DFT results

Task: estimate the r2SCAN result for a dilute Te solute in C49 TiSi2 (Cmcm) (remark: it replaces Si; with a chemical potential of -0.05 eV for the replaced atom).
Answer: heat of solution ΔH_sol from the pure element 2.29 eV